Simulation summary

| Formula | Symmetry | Theory | Remark | Result |
|---|---|---|---|---|
| Ca2PdO4 | #65 | DFT-r2SCAN | doubtful | direction-averaged hole mass mh (harmonic mean) 1.633 m_e |
| Cd5AuAg2 | #71 | DFT-PBEsol | doubtful: two programs disagree under PBEsol | V/N 18.6 Å³ per atom |
| Ge3C | #156 | DFT-PBEsol | - | V/N 17.0 Å³ per atom |
| MgCu6In | #187 | DFT-r2SCAN | - | a-axis length 5.350 Å; c lattice constant 4.325 Å; calculated density 8.060 g/cm³; mean nearest-neighbour distance 2.575 Å |